Simulation summary

- GeNi₁₀Si (space group P-1): r2SCAN net spin moment 0.27 μ_B/atom